Compound & Case & Functional & Remark & Result \\
\hline
the gas-phase dissociative electron attachment e⁻ + PdBr → Pd + Br⁻ & - & r2SCAN-D4//ωB97X-D3(BJ) & not checked against measurements & thermochemical threshold energy at 0 K -0.52 eV \\
the reaction SiHCl3* → SiCl3* + H* on Co/Si-terminated CoSi(100) precovered with 7.7 O per nm² & 1.17 nm² cell & harmonic transition-state theory on r2SCAN+rVV10//rev-vdW-DF2 & the same calculation in rev-vdW-DF2 missed its lab check on clean surfaces' barriers; the layer has a lower arrangement that the search missed; the surface itself rearranges; the energy of spin polarization is rev-vdW-DF2's; counts from the reactant's rearranged layer; the barrier may be too low, as DFT didn't follow the whole path; the slab's lower magnetic state isn't used & log10 of the reaction probability per collision from the gas (300 °C, if the layer doesn't block it) 0.0 \\